Calculated properties

At the HSE06+SOC level, holes in MgCd2S3 in Cmc21 shows a S at carrier concentration 1e+18 cm⁻³ and T = 600 K of 706 μV K⁻¹, a S at carrier concentration 1e+19 cm⁻³ and T = 600 K of 508 μV K⁻¹, a S at carrier concentration 1e+20 cm⁻³ and T = 600 K of 314 μV K⁻¹ and a S at carrier concentration 1e+21 cm⁻³ and T = 600 K of 140 μV K⁻¹. According to r2SCAN+SOC, holes in La2CuAlS5 in Cmc21 has a S at carrier concentration 1e+18 cm⁻³ and T = 600 K of 634 μV K⁻¹, a S at carrier concentration 1e+19 cm⁻³ and T = 600 K of 436 μV K⁻¹, a S at carrier concentration 1e+20 cm⁻³ and T = 600 K of 248 μV K⁻¹ and a S at carrier concentration 1e+21 cm⁻³ and T = 600 K of 110 μV K⁻¹. According to HSE06+SOC, electrons in Ba4Ta2O9 in P63/m has a S at carrier concentration 1e+18 cm⁻³ and T = 600 K of -680 μV K⁻¹, a S at carrier concentration 1e+19 cm⁻³ and T = 600 K of -482 μV K⁻¹, a S at carrier concentration 1e+20 cm⁻³ and T = 600 K of -286 μV K⁻¹ and a S at carrier concentration 1e+21 cm⁻³ and T = 600 K of -106 μV K⁻¹. According to r2SCAN+SOC, electron carriers in RbPO3 in P21/c has a S at carrier concentration 1e+18 cm⁻³ and T = 600 K of -491 μV K⁻¹, a S at carrier concentration 1e+19 cm⁻³ and T = 600 K of -295 μV K⁻¹ and a S at carrier concentration 1e+20 cm⁻³ and T = 600 K of -123 μV K⁻¹. According to HSE06+SOC, holes in AgBO2 in I-42d has a S at carrier concentration 1e+18 cm⁻³ and T = 600 K of 845 μV K⁻¹, a S at carrier concentration 1e+19 cm⁻³ and T = 600 K of 647 μV K⁻¹, a S at carrier concentration 1e+20 cm⁻³ and T = 600 K of 450 μV K⁻¹ and a S at carrier concentration 1e+21 cm⁻³ and T = 600 K of 262 μV K⁻¹. According to HSE06+SOC, holes in Sr2BiScO6 in P21/c has a S at carrier concentration 1e+18 cm⁻³ and T = 600 K of 850 μV K⁻¹, a S at carrier concentration 1e+19 cm⁻³ and T = 600 K of 652 μV K⁻¹, a S at carrier concentration 1e+20 cm⁻³ and T = 600 K of 453 μV K⁻¹ and a S at carrier concentration 1e+21 cm⁻³ and T = 600 K of 257 μV K⁻¹. At the HSE06 level, holes in half-Heusler TbNiSb shows a S at carrier concentration 1e+18 cm⁻³ and T = 600 K of 277 μV K⁻¹, a S at carrier concentration 1e+19 cm⁻³ and T = 600 K of 333 μV K⁻¹, a S at carrier concentration 1e+20 cm⁻³ and T = 600 K of 158 μV K⁻¹ and a S at carrier concentration 1e+21 cm⁻³ and T = 600 K of 48 μV K⁻¹. According to HSE06+SOC, holes in HfZnPN in R-3m has a S at carrier concentration 1e+18 cm⁻³ and T = 600 K of 537 μV K⁻¹, a S at carrier concentration 1e+19 cm⁻³ and T = 600 K of 345 μV K⁻¹, a S at carrier concentration 1e+20 cm⁻³ and T = 600 K of 172 μV K⁻¹ and a S at carrier concentration 1e+21 cm⁻³ and T = 600 K of 37 μV K⁻¹. At the r2SCAN+SOC level, holes in Ag2SnSe3 in Imm2 (remark: The undoped crystal's own electrons and holes change the coefficient by 10 μV/K or more up to 10²⁰ per cm³ at 300 K, up to 10²⁰ at 600 K and up to 10²⁰ at 900 K, and the second set's often at heavier doping and lower temperature too. Those values, of which some even have their sign reversed, hang on the overlap, and on giving electrons and holes the same relaxation time. r2SCAN can close a real gap) shows a S at carrier concentration 1e+18 cm⁻³ and T = 600 K of -18 μV K⁻¹, a S at carrier concentration 1e+19 cm⁻³ and T = 600 K of -3 μV K⁻¹, a S at carrier concentration 1e+20 cm⁻³ and T = 600 K of 96 μV K⁻¹ and a S at carrier concentration 1e+21 cm⁻³ and T = 600 K of 46 μV K⁻¹. At the r2SCAN+SOC level, electrons in Cd2P3I in C2/c shows a S at carrier concentration 1e+18 cm⁻³ and T = 600 K of -497 μV K⁻¹, a S at carrier concentration 1e+19 cm⁻³ and T = 600 K of -302 μV K⁻¹, a S at carrier concentration 1e+20 cm⁻³ and T = 600 K of -136 μV K⁻¹ and a S at carrier concentration 1e+21 cm⁻³ and T = 600 K of -74 μV K⁻¹. According to r2SCAN+SOC, holes in Ca2Sb in I4/mmm (remark: The undoped crystal's own electrons and holes change the coefficient by 10 μV/K or more up to 10²⁰ per cm³ at 300 K, up to 10²¹ at 600 K and up to 10²¹ at 900 K, and the second set's often at heavier doping and lower temperature too. Those values, of which some even have their sign reversed, hang on the gap, and on giving electrons and holes the same relaxation time. r2SCAN usually makes a gap too narrow. HSE06 gives these bands a gap of 0.43 eV) has a S at carrier concentration 1e+18 cm⁻³ and T = 600 K of -73 μV K⁻¹, a S at carrier concentration 1e+19 cm⁻³ and T = 600 K of -67 μV K⁻¹, a S at carrier concentration 1e+20 cm⁻³ and T = 600 K of 2 μV K⁻¹ and a S at carrier concentration 1e+21 cm⁻³ and T = 600 K of 114 μV K⁻¹. At the HSE06+SOC level, electrons in ZnNi(CN)4 in P42/mcm shows a S at carrier concentration 1e+18 cm⁻³ and T = 600 K of -750 μV K⁻¹, a S at carrier concentration 1e+19 cm⁻³ and T = 600 K of -552 μV K⁻¹, a S at carrier concentration 1e+20 cm⁻³ and T = 600 K of -354 μV K⁻¹ and a S at carrier concentration 1e+21 cm⁻³ and T = 600 K of -160 μV K⁻¹. According to HSE06+SOC, holes in BaSrNb4O12 in P4/mmm has a S at carrier concentration 1e+18 cm⁻³ and T = 600 K of 817 μV K⁻¹, a S at carrier concentration 1e+19 cm⁻³ and T = 600 K of 619 μV K⁻¹, a S at carrier concentration 1e+20 cm⁻³ and T = 600 K of 420 μV K⁻¹ and a S at carrier concentration 1e+21 cm⁻³ and T = 600 K of 222 μV K⁻¹. At the HSE06+SOC level, holes in Ba3W2O9 in R-3m shows a S at carrier concentration 1e+18 cm⁻³ and T = 600 K of 836 μV K⁻¹, a S at carrier concentration 1e+19 cm⁻³ and T = 600 K of 638 μV K⁻¹, a S at carrier concentration 1e+20 cm⁻³ and T = 600 K of 440 μV K⁻¹ and a S at carrier concentration 1e+21 cm⁻³ and T = 600 K of 242 μV K⁻¹. At the HSE06+SOC level, holes in CdAlAsSe in R3m shows a S at carrier concentration 1e+18 cm⁻³ and T = 600 K of 558 μV K⁻¹, a S at carrier concentration 1e+19 cm⁻³ and T = 600 K of 365 μV K⁻¹, a S at carrier concentration 1e+20 cm⁻³ and T = 600 K of 201 μV K⁻¹ and a S at carrier concentration 1e+21 cm⁻³ and T = 600 K of 84 μV K⁻¹. According to r2SCAN+SOC, holes in TbCu4In in F-43m (remark: The undoped crystal's own electrons and holes change the coefficient by 10 μV/K or more up to 10²⁰ per cm³ at 300 K, up to 10²¹ at 600 K and up to 10²¹ at 900 K, and the second set's often at heavier doping and lower temperature too. Those values hang on the overlap, and on giving electrons and holes the same relaxation time. r2SCAN can close a real gap. In the DFT code and without spin-orbit coupling, HSE06 gives these bands no gap) has a S at carrier concentration 1e+18 cm⁻³ and T = 600 K of 7 μV K⁻¹, a S at carrier concentration 1e+19 cm⁻³ and T = 600 K of 11 μV K⁻¹, a S at carrier concentration 1e+20 cm⁻³ and T = 600 K of 44 μV K⁻¹ and a S at carrier concentration 1e+21 cm⁻³ and T = 600 K of 112 μV K⁻¹.